Computed values

Q: What does r²SCAN give for kesterite Cu2ZnGeS4 [I-4]?
A: The ρ is 4.41 g cm⁻³, the E_hull (compound itself excluded from the hull) is -6 meV atom⁻¹ and the atomisation energy per atom is 3.69 eV atom⁻¹.
Measurements on Cu2ZnGeS4 (tetragonal) find a density of 4.3561 g/cm³ (from lattice parameters, X-ray).

Task: estimate the r²SCAN result for Ta4Nb3WSi16 [P222].
Answer: ρ 7.82 g cm⁻³, E_hull (compound itself excluded from the hull) 47 meV atom⁻¹ and total DOS at the Fermi energy 0.24 per eV per atom